Relaxed structures from a DFT study of these cases:
- N on O's site with added F near the interface of amorphous Al2O3 on amorphous InGaZnO4
- N on O's site near the interface of amorphous Al2O3 on amorphous InGaZnO4

They can include metastable forms and reference structures, such as a clean host or a free molecule. Learned potentials proposed many of the starting structures, and made any amorphous part.

A periodic cell (Al52FGa20In20NO157Zn20, charge +4), relaxed in r2SCAN:
271
Lattice="11 0 0 0 11 0 0 0 25.6374" pbc="T T T"
Ga 8.295 3.714 0.295
O 7.574 9.466 0.302
O 0.286 9.886 0.282
In 2.585 3.945 0.422
Zn 6.885 0.238 0.592
Zn 3.517 0.57 0.644
O 5.69 7.216 0.739
Ga 5.721 5.304 1.018
In 10.895 6.111 0.998
In 3.553 7.444 1.118
In 9.419 9.074 1.098
O 5.861 3.201 1.159
O 8.974 5.262 1.164
O 1.383 7.649 1.246
O 3.865 5.313 1.4
O 9.085 2.603 1.593
Zn 10.989 2.849 1.592
O 3.364 9.865 1.615
O 2.998 2.21 1.654
O 0.418 0.935 1.776
Zn 1.5 9.617 1.83
O 0.955 4.485 2.071
O 5.929 0.278 2.381
O 9.794 7.469 2.548
Ga 5.875 2.102 2.555
O 8.923 10.424 2.699
O 6.456 5.531 2.803
Zn 8.53 5.826 2.998
O 4.186 7.653 3.149
Ga 10.476 0.253 3.188
Ga 2.851 2.106 3.445
In 4.368 9.826 3.413
Zn 8.913 2.822 3.463
O 0.577 9.678 3.576
Ga 1.572 4.875 3.706
O 4.622 2.743 3.818
Zn 4.976 4.714 3.775
O 7.196 2.15 3.887
Ga 10.854 7.937 3.967
In 6.067 7.258 4.14
In 7.432 10.912 4.179
O 3.065 0.461 4.272
O 9.521 4.407 4.401
O 1.02 6.514 4.374
O 6.116 9.302 4.38
O 1.642 3.125 4.466
O 3.246 5.197 4.532
O 10.141 1.403 4.569
Zn 2.973 7.177 4.637
O 7.975 6.838 4.869
Zn 1.71 10.257 5.118
O 3.146 8.975 5.284
Ga 5.837 2.569 5.381
Zn 10.817 3.135 5.436
O 6.185 4.347 5.454
O 6.112 0.807 5.729
O 10.517 8.203 5.74
In 8.223 4.963 5.946
Zn 4.023 0.614 5.974
O 4.982 6.756 5.956
O 8.461 10.29 5.964
In 2.886 4.16 6.349
O 4.106 2.469 6.491
In 8.553 8.197 6.583
Zn 0.234 6.215 6.667
O 0.871 4.339 6.83
O 0.803 10.597 6.77
In 9.925 0.553 6.915
O 9.698 2.686 7.044
In 4.398 8.399 6.984
Zn 5.644 5.453 7.331
O 9.366 6.238 7.252
Ga 0.473 8.854 7.276
O 4.556 10.434 7.288
O 1.598 7.418 7.445
O 6.762 8.64 7.621
In 6.699 10.835 7.568
O 7.356 4.511 7.815
O 4.031 4.523 8.045
O 8.485 0.48 8.449
O 10.011 8.846 8.391
O 6.089 1.899 8.504
Ga 4.412 2.675 8.484
In 8.072 2.678 8.597
In 0.138 3.415 8.701
O 3.705 8.62 8.946
O 3.335 1.168 8.988
Zn 8.477 5.669 8.991
O 5.773 6.345 9.134
Ga 4.082 10.454 9.141
O 10.87 1.29 9.176
Zn 2.205 7.31 9.306
O 5.877 10.429 9.644
Zn 1.595 0.943 9.743
O 9.42 4.067 9.657
In 6.444 8.283 9.704
O 1.684 3.97 9.933
Ga 10.043 7.988 10.061
Ga 4.702 5.259 10.164
O 8.317 7.19 10.201
O 4.532 3.391 10.323
O 0.479 6.87 10.267
O 1.636 9.867 10.394
In 9.36 0.249 10.512
Zn 6.141 1.312 10.503
O 7.984 1.931 10.593
O 3.234 6.388 10.661
Ga 2.86 3.116 11.154
O 3.571 10.154 11.209
O 10.084 9.389 11.254
N 2.419 9.713 11.348
O 2.115 1.506 11.525
In 1.136 5.391 11.632
F 7.721 10.345 11.551
In 9.173 3.135 11.736
O 5.724 8.436 11.672
O 5.48 5.762 11.925
Ga 4.358 7.253 11.928
Zn 7.506 6.446 12.021
O 5.373 1.121 12.242
O 0.028 3.675 12.297
Zn 5.866 10.251 12.341
O 10.116 1.054 12.402
O 2.798 4.309 12.528
O 8.182 4.753 12.502
Ga 0.897 1.346 12.875
Ga 9.797 9.047 13.043
O 8.307 7.867 13.187
O 3.317 7.654 13.325
Zn 4.396 4.744 13.414
Ga 2.125 9.12 13.385
O 0.461 8.3 13.533
O 0.433 5.696 13.639
Ga 6.043 2.006 13.668
O 7.902 2.24 13.736
O 1.533 10.841 13.801
O 5.936 3.812 14.018
Al 0.046 4.044 14.128
Al 7.77 4.154 14.105
O 6.413 10.161 14.225
O 0.757 2.397 14.346
Ga 7.139 8.511 14.41
O 9.467 9.994 14.599
In 9.347 1.116 14.806
Al 0.51 7.002 14.753
O 9.41 3.874 14.911
O 7.445 5.69 15.056
O 3.055 9.296 15.095
O 4.126 5.769 15.199
Al 3.659 7.601 15.262
O 5.679 7.654 15.321
O 5.384 1.499 15.37
O 1.996 6.833 15.634
Al 1.938 10.562 15.569
O 3.093 3.448 15.727
Al 5.797 5.771 15.825
O 10.136 7.321 15.818
Al 6.21 10.996 15.774
Al 1.403 2.572 16.049
O 0.725 4.32 15.95
Al 2.476 5.104 16.006
Al 8.562 6.533 16.199
O 8.008 8.369 16.194
Al 9.817 9.106 16.191
O 7.876 0.341 16.284
O 2.286 1.08 16.269
O 0.482 9.797 16.304
Al 4.606 2.811 16.368
O 10.504 1.916 16.522
Al 9.723 3.569 16.714
O 5.703 4.202 16.768
O 5.494 9.819 16.858
Al 6.372 8.243 17.036
O 8.897 5.148 17.246
O 8.009 2.852 17.278
O 3.973 7.719 17.305
O 6.721 6.444 17.383
Al 7.218 4.368 17.673
O 2.724 10.26 17.701
Al 7.891 1.199 17.826
O 2.518 5.269 17.786
O 4.311 2.012 17.901
Al 4.142 9.377 17.887
O 1.544 2.637 18.021
Al 1.003 9.669 18.004
Al 2.658 1.135 18.116
Al 2.716 6.923 18.322
O 10.098 9.155 18.352
O 10.326 3.558 18.493
O 1.352 8.028 18.494
Al 10.881 1.829 18.634
Al 1.178 4.351 18.625
O 6.464 0.576 18.657
O 0.833 0.236 18.816
O 9.308 0.878 18.8
O 6.74 8.534 18.757
O 0.138 5.795 18.851
Al 9.471 5.097 19.183
Al 7.21 6.823 19.211
Al 10.705 7.487 19.205
O 8.956 6.898 19.27
O 7.434 4.818 19.367
Al 5.112 1.584 19.46
Al 9.464 10.323 19.608
O 4.538 9.396 19.659
Al 6.365 10.023 19.811
O 3.343 0.967 19.863
O 3.419 6.794 19.943
O 1.889 4.272 20.324
O 0.452 1.94 20.426
O 5.928 6.451 20.393
O 5.978 2.861 20.455
O 7.991 10.194 20.504
Al 0.956 0.217 20.693
Al 6.138 4.676 20.811
Al 4.813 7.819 20.766
O 5.563 0.414 20.89
O 9.748 4.785 20.913
O 0.114 7.536 20.943
O 2.092 9.804 20.857
Al 3.756 10.566 20.929
O 10.453 10.329 21.031
Al 2.931 5.518 21.061
Al 1.291 3.028 21.45
O 6.166 8.843 21.498
O 4.365 4.63 21.662
Al 6.598 1.71 21.803
Al 0.023 5.846 21.776
Al 1.668 8.2 21.755
O 3.587 8.202 22.058
Al 7.589 9.65 22.134
O 8.272 2.365 22.24
O 1.777 6.292 22.152
O 7.194 4.88 22.314
Al 8.892 4.211 22.37
O 0.959 0.487 22.518
O 2.666 2.485 22.514
O 0.352 3.95 22.594
Al 10.601 10.238 22.835
O 3.851 10.958 22.751
Al 4.134 3.388 22.9
O 7.002 0.134 23.03
O 9.054 9.097 22.987
O 5.607 2.422 23.123
O 9.779 5.972 23.083
Al 2.435 0.862 23.287
O 0.765 8.868 23.277
Al 6.593 5.778 23.717
O 5.031 6.453 23.741
Al 4.129 7.913 23.683
Al 5.338 10.835 23.714
Al 8.684 1.694 23.847
Al 9.264 7.488 23.752
O 9.99 0.514 24.205
O 9.306 3.538 24.229
O 7.583 7.182 24.241
Al 0.096 3.888 24.29
O 5.343 9.146 24.291
O 4.074 3.49 24.68
O 2.81 8.037 24.837
O 2.123 0.508 24.952
Al 5.715 2.641 24.997
Al 1.04 8.407 25.005
O 6.714 4.62 25.108
O 1.01 5.125 25.137
O 5.177 0.817 25.223
O 7.495 1.947 25.172
O 10.267 7.673 25.23
Al 6.536 8.227 25.234
O 0.593 2.557 25.346
Al 0.423 0.716 25.493

A periodic cell (Al52FGa20In20NO157Zn20, charge +2), relaxed in r2SCAN:
271
Lattice="11 0 0 0 11 0 0 0 25.6374" pbc="T T T"
O 0.279 9.909 0.223
Ga 8.283 3.748 0.287
O 7.561 9.496 0.283
In 2.558 3.961 0.448
Zn 6.864 0.264 0.624
Zn 3.509 0.632 0.684
O 5.7 7.218 0.727
In 10.905 6.142 1.034
Ga 5.688 5.302 1.052
In 3.556 7.491 1.109
In 9.416 9.106 1.065
O 5.828 3.219 1.168
O 8.966 5.293 1.165
O 1.38 7.702 1.171
O 3.829 5.364 1.367
O 9.054 2.642 1.575
Zn 10.967 2.859 1.591
O 3.378 9.904 1.621
O 0.388 0.944 1.696
O 2.965 2.246 1.717
Zn 1.507 9.669 1.775
O 0.94 4.473 2.096
O 5.901 0.333 2.381
O 9.775 7.508 2.495
Ga 5.876 2.153 2.599
O 8.908 10.427 2.694
O 6.427 5.529 2.828
Zn 8.528 5.846 2.994
Ga 10.471 0.277 3.131
O 4.247 7.713 3.121
In 4.421 9.893 3.415
Ga 2.857 2.174 3.525
Zn 8.926 2.864 3.463
O 0.597 9.731 3.517
Ga 1.523 4.902 3.758
O 7.204 2.17 3.916
O 4.628 2.8 3.858
Ga 10.867 7.972 3.897
Zn 4.982 4.783 3.953
O 1.157 6.674 4.017
In 6.123 7.31 4.101
O 3.094 0.503 4.303
In 7.518 10.979 4.275
O 10.12 1.505 4.394
O 6.185 9.351 4.377
O 9.591 4.402 4.452
O 1.617 3.167 4.551
O 3.201 5.226 4.636
Zn 2.995 7.219 4.582
O 8.036 6.849 4.823
Zn 1.739 10.26 5.059
O 3.218 8.997 5.276
Ga 5.816 2.577 5.444
O 6.226 4.344 5.492
Zn 10.799 3.012 5.555
O 10.498 8.278 5.627
O 6.081 0.807 5.753
O 5.099 6.745 5.914
In 8.329 5.048 5.962
Zn 3.971 0.62 6.075
O 8.498 10.357 6.082
O 4.046 2.499 6.514
In 2.791 4.23 6.48
In 8.607 8.222 6.575
O 0.954 10.458 6.779
In 4.581 8.442 6.904
O 0.815 4.271 7.075
Ga 0.575 8.664 7.097
O 9.896 2.346 7.177
Zn 5.692 5.381 7.315
In 10.079 0.214 7.364
O 9.346 6.316 7.384
O 4.538 10.45 7.382
O 1.684 7.3 7.503
O 6.791 8.639 7.568
In 6.716 10.854 7.613
O 7.461 4.399 7.736
Zn 0.222 5.967 7.962
O 4.07 4.524 8.087
O 10.12 8.91 8.275
O 6.109 1.911 8.454
Ga 4.378 2.614 8.494
O 8.464 0.399 8.644
In 8.136 2.601 8.565
In 0.228 3.028 8.85
O 4.185 8.461 8.967
O 3.34 1.119 9.095
Zn 8.322 5.627 9.052
O 5.957 6.143 9.165
Zn 2.348 7.611 9.33
Ga 4.198 10.401 9.307
O 10.983 0.95 9.365
O 9.484 4.005 9.578
In 6.358 8.225 9.65
O 6.036 10.465 9.692
O 1.759 3.841 9.904
O 0.284 6.641 9.925
Zn 1.692 0.322 10.023
Ga 10.008 8.002 9.952
Ga 4.653 5.226 10.146
O 8.289 7.247 10.153
O 4.58 3.326 10.313
O 1.929 9.339 10.322
Zn 6.098 1.447 10.507
O 7.963 1.99 10.628
O 3.108 6.327 10.564
In 9.276 0.267 10.704
Ga 2.914 2.942 11.13
O 10.085 9.357 11.199
O 3.771 10.277 11.217
N 2.9 9.194 11.399
O 2.013 1.44 11.548
In 1.24 5.329 11.491
In 9.1 3.306 11.674
O 5.802 8.362 11.703
Ga 4.156 7.439 11.793
O 5.302 5.846 11.865
F 7.763 10.423 11.891
Zn 7.267 6.559 11.984
O 5.347 1.226 12.239
O 10.955 3.77 12.219
Zn 5.709 10.286 12.242
O 2.826 4.199 12.448
O 8.041 4.864 12.443
O 10.066 1.11 12.552
Ga 0.881 1.327 12.94
Ga 9.77 8.981 12.985
O 8.284 7.823 13.202
Ga 2.179 9.156 13.257
Zn 4.329 4.877 13.36
O 3.297 7.514 13.392
O 0.475 8.311 13.454
O 0.654 5.689 13.581
Ga 5.974 2.109 13.665
O 7.833 2.345 13.75
O 1.448 10.814 13.828
O 5.864 3.911 14.022
Al 0.063 4.098 14.038
Al 7.722 4.22 14.059
O 6.285 10.158 14.182
O 0.89 2.541 14.27
Ga 7.057 8.532 14.328
O 9.427 9.98 14.511
In 9.261 1.109 14.703
Al 0.582 7.021 14.663
O 9.422 4.02 14.812
O 3.042 9.301 15.048
O 7.4 5.696 15.064
Al 3.628 7.592 15.229
O 4.079 5.758 15.251
O 5.66 7.652 15.315
O 5.337 1.532 15.358
Al 1.888 10.522 15.554
Al 6.146 0.006 15.72
O 1.963 6.858 15.702
O 10.144 7.309 15.674
O 3.043 3.453 15.775
Al 5.755 5.762 15.83
Al 1.368 2.575 16.014
O 0.662 4.333 16.009
Al 2.439 5.116 16.025
Al 9.795 9.076 16.02
Al 8.591 6.529 16.094
O 7.821 0.354 16.216
O 8.017 8.351 16.159
O 2.211 1.056 16.258
O 0.42 9.768 16.316
O 10.463 1.943 16.368
Al 4.57 2.829 16.373
Al 9.77 3.631 16.62
O 5.681 4.194 16.788
O 5.482 9.832 16.849
Al 6.374 8.245 17.003
O 8.022 2.881 17.206
O 8.901 5.192 17.215
O 3.962 7.728 17.303
O 6.668 6.444 17.395
Al 7.228 4.388 17.63
O 2.68 10.242 17.692
Al 7.887 1.225 17.752
O 2.503 5.269 17.806
O 4.268 1.991 17.889
Al 4.12 9.382 17.858
O 1.498 2.624 18.018
Al 0.943 9.654 18.022
Al 2.609 1.117 18.097
Al 2.703 6.933 18.303
O 10.298 3.56 18.458
O 1.339 8.019 18.515
O 10.121 9.147 18.475
O 6.472 0.614 18.635
Al 1.148 4.356 18.601
O 9.299 0.886 18.748
Al 10.864 1.849 18.66
O 6.752 8.556 18.731
O 0.816 0.247 18.822
O 0.113 5.796 18.874
Al 9.447 5.093 19.178
Al 7.196 6.834 19.177
Al 10.681 7.494 19.235
O 7.436 4.798 19.343
O 8.935 6.887 19.306
Al 5.091 1.588 19.438
O 4.533 9.406 19.635
Al 9.455 10.354 19.62
Al 6.363 10.045 19.772
O 3.31 0.962 19.86
O 3.418 6.802 19.927
O 1.879 4.275 20.308
O 0.429 1.953 20.445
O 5.948 2.868 20.448
O 5.924 6.453 20.367
O 7.973 10.237 20.501
Al 0.955 0.229 20.699
Al 4.81 7.826 20.737
Al 6.13 4.683 20.785
O 5.544 0.42 20.864
O 9.743 4.76 20.912
O 2.074 9.805 20.854
Al 3.746 10.561 20.917
Al 2.925 5.524 21.035
O 0.093 7.535 20.969
O 10.43 10.384 21.054
Al 1.294 3.044 21.447
O 6.164 8.842 21.476
O 4.355 4.643 21.65
Al 1.658 8.202 21.749
Al 6.568 1.717 21.793
Al 0.022 5.835 21.771
O 3.59 8.222 22.035
O 1.784 6.301 22.137
Al 7.572 9.665 22.12
O 8.243 2.379 22.231
O 7.172 4.895 22.304
Al 8.86 4.223 22.361
O 0.973 0.492 22.529
O 2.671 2.495 22.499
O 0.388 3.989 22.598
O 3.853 10.964 22.745
Al 10.593 10.255 22.841
Al 4.123 3.414 22.904
O 6.976 0.148 23.015
O 9.037 9.11 22.98
O 5.591 2.442 23.122
O 9.765 5.973 23.071
Al 2.45 0.881 23.288
O 0.755 8.874 23.265
Al 6.579 5.787 23.717
O 5.019 6.46 23.718
Al 9.258 7.496 23.738
Al 4.133 7.927 23.659
Al 5.328 10.846 23.725
Al 8.663 1.718 23.839
O 9.975 0.543 24.182
O 9.292 3.56 24.206
O 7.577 7.189 24.23
Al 0.082 3.932 24.287
O 5.349 9.152 24.278
O 4.048 3.499 24.686
O 2.822 8.072 24.809
O 2.139 0.559 24.958
Al 5.698 2.658 25.004
Al 1.039 8.408 24.992
O 6.695 4.63 25.11
O 5.16 0.835 25.224
O 7.475 1.965 25.163
O 0.99 5.16 25.152
O 10.254 7.681 25.213
Al 6.54 8.238 25.229
O 0.583 2.593 25.323
Al 0.42 0.748 25.46

A periodic cell (Al52FGa20In20NO157Zn20, charge +3, net moment 1 μB), relaxed in r2SCAN:
271
Lattice="11 0 0 0 11 0 0 0 25.6374" pbc="T T T"
O 7.593 9.427 0.242
O 0.273 9.901 0.229
Ga 8.296 3.695 0.309
In 2.551 3.888 0.476
Zn 3.543 0.52 0.647
Zn 6.967 0.204 0.654
O 5.729 7.126 0.738
Ga 5.664 5.2 1.049
O 8.989 5.261 1.088
In 10.953 6.101 1.07
In 3.521 7.421 1.093
O 1.366 7.705 1.116
In 9.44 9.039 1.057
O 5.83 3.116 1.168
O 3.822 5.319 1.29
O 3.379 9.763 1.492
O 3.073 2.155 1.622
O 9.091 2.585 1.566
O 0.42 0.943 1.736
Zn 10.988 2.863 1.664
Zn 1.514 9.659 1.793
O 0.942 4.462 2.134
O 5.866 0.158 2.361
O 9.776 7.457 2.485
O 8.838 10.513 2.482
Ga 5.805 2.004 2.563
O 6.421 5.324 2.801
Zn 8.604 5.703 2.975
Ga 10.419 0.219 3.087
O 4.279 7.665 3.05
Ga 2.818 1.945 3.409
Zn 8.82 2.756 3.449
In 4.294 9.826 3.371
O 0.51 9.695 3.472
O 1.367 6.758 3.688
O 7.157 1.968 3.833
Ga 10.959 7.902 3.835
O 4.597 2.538 3.879
Ga 1.498 4.901 3.863
In 6.141 7.152 3.889
Zn 5.072 4.521 3.996
O 2.9 0.267 4.087
In 7.392 10.825 4.123
O 9.46 4.368 4.242
O 1.666 2.996 4.335
O 10.167 1.442 4.427
O 3.314 5.074 4.549
O 6.045 9.21 4.452
Zn 3.129 7.05 4.571
O 7.992 6.684 4.746
Zn 1.695 10.034 5.055
O 3.196 8.867 5.23
O 8.84 10.088 5.444
Ga 5.649 2.207 5.494
Zn 10.951 3.165 5.461
O 6.199 3.998 5.576
O 10.714 8.084 5.616
O 0.894 4.955 5.76
O 5.137 6.7 5.779
O 6.433 0.639 5.91
In 8.351 4.753 5.962
In 8.7 8.123 6.218
In 2.706 3.921 6.263
In 4.968 8.673 6.349
In 9.834 0.651 6.388
O 3.987 2.16 6.514
Zn 0.279 6.513 6.648
O 0.863 10.688 6.733
O 9.51 2.839 6.809
Zn 2.403 0.961 7.024
O 1.25 2.564 7.089
Zn 5.688 5.322 7.102
O 9.378 6.279 7.221
O 6.937 8.643 7.282
O 1.552 7.601 7.645
O 4.552 10.272 7.559
O 7.421 4.487 7.844
In 6.635 10.832 7.837
O 4.001 4.351 7.914
Ga 0.785 9.245 7.949
O 8.592 0.619 8.036
Ga 4.319 2.459 8.414
In 8.061 2.631 8.517
O 6.031 1.791 8.645
O 10.109 9.062 8.699
In 0.229 2.987 8.833
O 3.061 1.094 8.894
Zn 8.721 5.524 8.929
O 5.76 6.16 8.949
Ga 3.779 10.16 9.207
In 6.677 8.012 9.292
Zn 2.039 7.256 9.412
O 1.97 9.653 9.432
O 9.511 3.855 9.64
Ga 4.409 5.127 9.615
O 10.774 1.121 9.702
O 4.596 8.529 9.684
O 7.2 9.964 9.751
O 1.702 3.84 10.009
In 9.084 10.876 10.014
Zn 1.49 0.455 10.091
O 4.505 3.311 10.249
O 8.392 7 10.185
Ga 10.019 7.966 10.22
O 3.223 6.233 10.464
O 0.434 6.854 10.507
F 4.683 0.032 10.606
O 7.928 1.72 10.576
Zn 5.983 1.79 10.716
Ga 2.894 2.937 11.193
Ga 4.459 7.606 11.253
O 9.848 9.415 11.389
In 1.143 5.215 11.622
O 2.122 1.341 11.679
In 9.187 2.905 11.708
O 5.557 6.278 11.929
Zn 7.554 6.369 11.975
O 0.006 3.582 12.346
O 8.227 4.657 12.425
N 2.821 8.017 12.356
O 5.118 1.646 12.466
O 2.857 4.213 12.495
O 5.037 8.872 12.571
Zn 5.096 10.765 12.652
O 10.005 1.153 12.841
Ga 0.83 1.444 13.001
Zn 4.42 5.087 13.005
O 2.709 7.018 13.072
O 7.963 7.987 13.113
Ga 9.529 9.05 13.152
Ga 1.816 9.29 13.427
O 0.267 8.31 13.582
O 0.526 5.653 13.678
Ga 5.887 2.353 13.924
O 7.714 2.392 13.892
Ga 6.385 8.584 13.867
O 1.481 10.943 13.986
O 5.859 4.225 14.067
Al 7.892 4.228 14.09
Al 0.085 4.03 14.155
O 6.333 10.402 14.215
O 1.025 2.562 14.399
O 9.418 10.045 14.657
Al 0.486 6.987 14.767
In 9.246 1.172 14.853
O 9.473 3.858 14.912
O 2.976 9.15 14.966
O 7.533 5.696 15.094
O 3.99 5.836 15.158
O 5.63 7.633 15.329
Al 5.746 5.549 15.448
O 5.338 1.627 15.541
Al 3.615 7.575 15.576
Al 1.987 10.497 15.735
Al 6.206 0.079 15.824
O 1.908 6.869 15.777
O 10.116 7.3 15.795
O 3.066 3.494 15.89
Al 1.421 2.578 16.133
O 0.668 4.341 16.107
Al 2.408 5.124 16.064
Al 9.773 9.081 16.112
O 7.846 0.445 16.337
Al 8.518 6.622 16.279
O 2.306 1.071 16.352
O 8.108 8.42 16.395
O 0.455 9.74 16.372
O 10.528 1.946 16.547
Al 4.549 2.892 16.553
Al 9.799 3.649 16.735
O 5.68 4.274 16.767
O 5.474 9.816 16.831
Al 6.464 8.257 16.985
O 8.018 2.95 17.307
O 8.981 5.219 17.298
O 6.843 6.47 17.437
O 3.926 7.728 17.383
Al 7.232 4.516 17.629
O 2.709 10.168 17.635
Al 7.881 1.297 17.873
O 2.479 5.284 17.857
Al 4.187 9.382 17.944
O 4.265 2.057 18.038
O 1.538 2.631 18.088
Al 0.948 9.632 18.076
Al 2.623 1.125 18.19
Al 2.685 6.92 18.395
O 10.341 3.577 18.545
O 10.146 9.152 18.547
Al 10.879 1.837 18.65
O 1.332 8.005 18.602
O 6.455 0.601 18.684
Al 1.149 4.341 18.669
O 0.882 0.242 18.834
O 9.309 0.898 18.828
O 6.683 8.557 18.771
O 0.132 5.792 19.058
Al 7.208 6.862 19.229
Al 10.665 7.495 19.249
Al 9.424 5.066 19.265
O 7.451 4.807 19.381
O 8.954 6.9 19.445
Al 5.106 1.579 19.528
O 4.519 9.396 19.7
Al 9.452 10.359 19.673
Al 6.367 10.027 19.84
O 3.313 0.918 19.914
O 3.453 6.778 19.966
O 1.903 4.233 20.345
O 5.937 6.433 20.405
O 0.438 1.929 20.459
O 5.981 2.843 20.497
O 7.981 10.22 20.55
Al 0.976 0.216 20.724
Al 6.148 4.659 20.811
Al 4.837 7.8 20.786
O 5.545 0.395 20.916
O 2.096 9.788 20.88
O 9.721 4.657 20.983
Al 2.957 5.477 21.025
O 0.123 7.519 21.043
Al 3.767 10.544 20.985
O 10.471 10.316 21.074
Al 1.333 2.982 21.479
O 6.178 8.825 21.497
O 4.354 4.602 21.663
Al 6.582 1.666 21.848
Al 10.991 5.668 21.854
Al 1.738 8.277 21.85
O 1.716 6.345 22.021
O 3.607 8.188 22.074
O 8.25 2.304 22.246
Al 7.591 9.62 22.17
O 7.158 4.842 22.33
Al 8.797 4.123 22.406
O 0.991 0.493 22.53
O 2.718 2.438 22.493
O 0.503 4.001 22.634
O 3.865 10.908 22.792
Al 4.148 3.374 22.935
Al 10.608 10.25 22.885
O 6.985 0.091 23.045
O 9.069 9.051 22.978
O 5.612 2.402 23.146
O 9.764 5.934 23.101
Al 2.466 0.851 23.319
O 0.786 8.89 23.285
O 5.007 6.378 23.685
Al 4.16 7.862 23.697
Al 6.572 5.724 23.755
Al 9.247 7.446 23.777
Al 5.349 10.772 23.771
Al 8.686 1.67 23.867
O 9.992 0.503 24.179
O 9.313 3.505 24.171
O 7.563 7.135 24.221
Al 0.095 3.899 24.32
O 5.364 9.074 24.297
O 4.051 3.436 24.696
O 2.803 7.979 24.761
O 2.129 0.514 24.963
Al 5.704 2.589 25.027
Al 1.041 8.389 25.02
O 6.694 4.546 25.114
O 5.207 0.765 25.24
O 7.504 1.91 25.177
O 1.013 5.128 25.152
O 10.272 7.649 25.202
O 0.578 2.559 25.343
Al 6.553 8.17 25.265
Al 0.432 0.729 25.512
